Ba3MnIr3O14 (Cm)
functional: r²SCAN
net magnetic moment per magnetic atom with unconstrained spin directions: 0.20 μ_B

SrScRhS4 (R3m)
functional: r²SCAN
magnetization M: 0.0 Bohr magnetons per atom

V5Mn2Zn3 (Pmma)
functional: r²SCAN
remark: the magnetic order is undecided
maximum local magnetic moment: 3.16 μ_B
μ_0M_s: 0.04 T
abs((N_↑ − N_↓)/(N_↑ + N_↓)) at EF: 4 %

Sr4Y4Mn2Fe3Zr3O24 (Cc), (010) surface plane
functional: r²SCAN
remark: perhaps lowered by a distortion
surface energy σ: 1.2 J m⁻²

CrGa (R-3m), double counting: fixed, bands: r2scan, kelvin: 600
functional: r²SCAN+DMFT at 600 K with a fixed double counting
magnetic-ion contribution to the states at the poorer edge of the DMFT gap (0 if there is no gap or a wide band sets it): 0.00 %

K8Ag2WS8 (C2), (11-2) surface plane
functional: r²SCAN
surface energy σ: 0.2 J m⁻²

SrCu3Tc4O12 (Im-3)
functional: r²SCAN+U
ΔHf: -1.7 eV per atom

AlTa3N6 (Cmcm)
functional: r²SCAN
calculated density: 8.95 g/cm3
energy above the convex hull of competing phases: 119 meV per atom
cohesive energy per atom: 6.85 eV per atom

NiBSb2 (P-4m2)
functional: r²SCAN+rVV10
calculated density: 7.18 g/cm3
energy above the convex hull of competing phases: 88 meV per atom
cohesive energy per atom: 4.27 eV per atom
density of states at the Fermi level: 0.39 per eV per atom

Mn5CP2 (Pnma)
functional: r²SCAN+rVV10
maximum local magnetic moment: 3.09 μ_B
μ_0M_s: 0.00 T
abs((N_↑ − N_↓)/(N_↑ + N_↓)) at EF: 0.00 %
energetic preference for ferromagnetism over the lowest-lying alternative ordering: -25 meV per magnetic atom

HfZrCo4Si2 (P21/m), no spin
functional: r²SCAN
calculated density: 8.83 g/cm3
cohesive energy per atom: 5.56 eV per atom
density of states at the Fermi level: 0.842 per eV per atom

K3Na3Ba2Sr4Ir18Ge18 (Cmm2)
functional: r²SCAN
shear modulus: 38 GPa
Young's modulus: 93 GPa

Ba2MoN2 (Cmcm)
functional: r²SCAN
remark: the magnetic order is undecided
maximum local magnetic moment: 0.16 μ_B
μ_0M_s: 0.00 T
abs((N_↑ − N_↓)/(N_↑ + N_↓)) at EF: 0.00 %
energetic preference for ferromagnetism over the lowest-lying alternative ordering: -4 meV per magnetic atom

Sr6GeRu3SbO18 (P1)
functional: r²SCAN
maximum local magnetic moment: 1.38 μ_B
μ_0M_s: 0.00 T
energetic preference for ferromagnetism over the lowest-lying alternative ordering: -32.6 meV per magnetic atom

Ag3ScZrTe5 (P-1)
functional: r²SCAN+rVV10
magnetization M: 0.0 Bohr magnetons per atom

AlGe3N5 (P21)
functional: r²SCAN
calculated density: 4.81 g/cm3
cohesive energy per atom: 4.78 eV per atom